{"formula": "Mn4RhCo3", "sg": "I4/mmm", "case": "(100) surface, 4.0 Å film", "xc": "BEEF-vdW", "DOS within ~0.2 eV of E_F [states/eV per atom]": 1.029, "spin polarisation in the vicinity of the Fermi level [%]": -56.42, "maximum atom-resolved spin moment [Bohr magnetons]": 3.906}
{"formula": "cubic Mg2C", "sg": "Fm-3m, cubic", "xc": "PET-OMAD-S (machine-learned potential)", "formation energy per atom [eV atom⁻¹]": 0.24}
{"formula": "trigonal Hf2Ni4ZnAl (11-20)", "sg": "P-3m1, trigonal", "case": "10.1 Å film", "xc": "GAM", "remark": "doubtful: it includes the strain energy of another functional's geometry", "surface energy σ [J m-2]": 2.09}
{"formula": "cubic Nb6IrAu", "sg": "Pm-3, cubic", "xc": "r²SCAN", "bulk modulus B [GPa]": 214}
{"formula": "tetragonal WIr8", "sg": "I4/mmm, tetragonal", "xc": "r²SCAN+SOC", "remark": "doubtful: it includes the strain energy of another functional's geometry", "formation energy per atom [eV atom⁻¹]": -0.16}
{"formula": "monoclinic In8Te2Se3S3", "sg": "Cm, monoclinic", "case": "free-standing 2D crystal, 2 layers", "xc": "LDA", "remark": "doubtful", "ionization energy [eV]": 5.48}
{"formula": "tetragonal TaNbW2 (110)", "sg": "P4/mmm, tetragonal", "case": "4.5 Å film", "xc": "PBEsol", "work function [eV]": 4.64}
{"formula": "wurtzite-stannite Cu2ZnGeS4", "sg": "Pmn21", "case": "Bi substituting for S (site 1 of 3), 1 in 16", "xc": "HSE06", "computed widest band gap in the vicinity of the Fermi level [eV]": 0.716, "computed HOMO-LUMO gap [eV]": 0.716, "net spin magnetization integrated over the cell [Bohr magnetons]": 1, "maximum atom-resolved spin moment [Bohr magnetons]": 0.234, "measured": "undoped Cu2ZnGeS4 (orthorhombic, Pmn21): band gap = 2.04 eV"}